1. Zr$_2$FeAs (P2$_1$/m): r2SCAN theoretical band gap 0.0 eV
2. Ca$_2$PaScBi$_4$ (P2/m): HSE06 theoretical band gap 0.4 eV